Calculated properties

At the r²SCAN+rVV10 level, BiCuI4 (space group P4122) shows a shear modulus μ of 10 GPa and a tensile modulus of 26 GPa. According to r²SCAN+U, NiCr2Si2O8 (space group P21/c) has a shear modulus μ of 90 GPa and a tensile modulus of 226 GPa. At the r²SCAN level, B6AsP5 (space group C2) shows a shear modulus μ of 167 GPa and a tensile modulus of 374 GPa. At the r²SCAN level, BaB2S (space group P4/mmm) shows a shear modulus μ of 41 GPa and a tensile modulus of 102 GPa. According to r²SCAN+U, BaCo2(AsO4)2 (space group R-3) has a shear modulus μ of 41 GPa and a tensile modulus of 102 GPa. At the r²SCAN+rVV10 level, IrB6O12 (space group R-3) shows a shear modulus μ of 26 GPa and a tensile modulus of 61 GPa. At the r²SCAN level, Na2MgGeO4 (space group Pc) shows a shear modulus μ of 33 GPa and a tensile modulus of 86 GPa. According to r²SCAN, Ba3HfTi2O9 (space group P-3m1) has a shear modulus μ of 114 GPa and a tensile modulus of 281 GPa. At the r²SCAN level, TiNbMoN3 (space group R3c) shows a shear modulus μ of 191 GPa and a tensile modulus of 480 GPa. At the r²SCAN+U+rVV10 level, Tl23Cu8MoBr48 (space group P-1) shows a shear modulus μ of 9 GPa and a tensile modulus of 24 GPa. According to r²SCAN, W17FeSi36 (space group P4/mmm) has a shear modulus μ of 198 GPa and a tensile modulus of 462 GPa. At the r²SCAN level, Na2Ba4(O2)5 (space group C2/m) shows a shear modulus μ of 35 GPa and a tensile modulus of 90 GPa. According to r²SCAN, Tl2HfO3 (space group P21/m) has a shear modulus μ of 11 GPa and a tensile modulus of 30 GPa. At the r²SCAN level, ZnInSbO5 (space group Cmc21) shows a shear modulus μ of 54 GPa and a tensile modulus of 145 GPa. At the r²SCAN level, RbNbTeO6 (space group Imma) shows a shear modulus μ of 90 GPa and a tensile modulus of 217 GPa. At the r²SCAN level, Mg2Cu3Si (space group P63/mmc) shows a shear modulus μ of 73 GPa and a tensile modulus of 178 GPa.